Calculated properties

Na₂Ta₂Se₃S (space group P3m1), -1% (0001) biaxial strain by HSE06 (remark: doubtful) → hole effective mass m_h* harmonically averaged over directions 0.616 mₑ
Cs₂BaZn₂S₄ (space group C2/m) by SevenNet-0+D3(BJ) (machine-learned potential) → B_0 24 GPa
TiCoGe (space group P6̄2m) by PBEsol → polycrystalline transverse sound velocity 3.443 km/s, θ_D from elastic constants 483.5 K
Si₂HCl₅ (space group P2₁/c), +2.4% uniaxial deformation along [001] by HSE06+D3 → largest Cl–ligand distance in the first coordination shell 2.038 Å
VZrInAl (space group P4mm) by r²SCAN → V/N 18 Å³/atom
Ba₂HfSTe₂Se (space group Immm), +0.8% (010) biaxial strain by PBEsol → V/N 32 Å³/atom
Li₈Ge (space group I4/mmm) by PET-OMAD-S (machine-learned potential) → lowest Γ-point phonon frequency excluding acoustic modes (imaginary reported as negative) 101.8 cm^-1
MnFe₂Ni (space group P4/mmm) by AM05 (remark: doubtful) → net magnetization 0.7 μB per atom